Computed values

At the r2SCAN+rVV10 level, the reaction HfCp(NMe2)3 → C11H22HfN3* + H* (by C-H scission; HfCp(NMe2)3 = (cyclopentadienyl)tris(dimethylamido)hafnium) at a full inhibitor layer of trimethoxy(propyl)silane (bound by Si(nPr)(OMe)3 → SiC6H15O3* + ½ H2; 1.9 per nm²) on bare Ru(0001) (1.57 nm² cell) (remark: an unconfirmed saddle; the inhibitors move aside, over an unknown barrier) shows a Bader net atomic charge of the reacting Ru at the saddle point of 0.04 e, a Bader net atomic charge of the reacting C at the saddle point of 0.27 e and a Bader net atomic charge of the reacting H at the saddle point of -0.06 e.